First-principles data

kyawthuite (BiSbO4) in #15 was studied in r²SCAN, where its calculated smallest valence-to-conduction band separation at the same k-point equals 3.41 eV.
orthorhombic AgSn3Se4 in #65 was studied in r2SCAN+rVV10, where its ρ_calc equals 6.55 g cm⁻³, its formation energy with respect to competing phases equals 37 meV per atom, its atomisation energy per atom equals 3.43 eV atom⁻¹ and its density of states at the Fermi level equals 0.41 per eV per atom.
Within r2SCAN+rVV10, monoclinic Ag16Zn8CoSn7Te8S24 in #8 (remark: the magnetic order is undecided) is found to have a net spin moment of 0.05 Bohr magnetons per atom.
Within r2SCANh, monoclinic Lu8Bi7VO32 in #5 is found to have a net spin moment of 0.00 Bohr magnetons per atom.
Hf2ZrAs in P42/n was studied in r²SCAN, where its net spin moment equals 0.00 Bohr magnetons per atom.
Within HSE06, tetragonal HgZn4S5 in #82 is found to have a p-type Fermi surface complexity factor calculated with the HSE06 hybrid functional of 2.4, a mh* in the lightest direction (HSE06) of 0.87 m0, a HSE06 hole effective mass along the heaviest direction of 0.87 m0, a smallest HSE06-calculated vertical energy distance from the hole band to the next band near the VB edge of 0.00 eV, an assured hole Fermi surface complexity factor (HSE06) of 2.4 and an assured DOS mass md* for holes from HSE06 of 1.54 m0.
Within r2SCAN, against HSE06's band edges, Co on Si's site in MgCdSi2P4 in I-4 is found to have an EC − ED of 1.37 eV, an acceptor level above the VBM of 1.09 eV, a depth of the defect's deepest level from the nearer band edge of 1.03 eV, a defect emission peak energy of 0.87 eV and a classical carrier capture barrier ΔEb of 0.88 eV.
Within r²SCAN, Li2Rh2C in P4/mmm is found to have a heat of formation of -0.18 eV atom⁻¹.
Within r2SCAN+rVV10, orthorhombic Ba4Rh in #65 is found to have a heat of formation of -0.17 eV atom⁻¹.
A neutral S monovacancy (VS) in orthorhombic BaTeS3 in #62 (S-rich) was studied in r²SCAN, where its ΔEf equals 0.89 eV.
GdUTe6 in Amm2 was studied in r2SCAN+rVV10, where its layer exfoliation energy equals 23.6 meV Å⁻².
monoclinic Nd5As2O10Cl in #12 was studied in r2SCAN+rVV10, where its electron density-of-states effective mass equals 0.79 m0, its m*_DOS,h equals 6.14 m0, its minimum CB to CB+1 separation ΔE_min around the CBM equals 0.30 eV, its m*e along the lightest axis equals 0.72 m0, its largest principal value of the conduction-band effective mass tensor equals 0.94 m0 and its absolute CBM offset between spin channels equals 0.00 eV.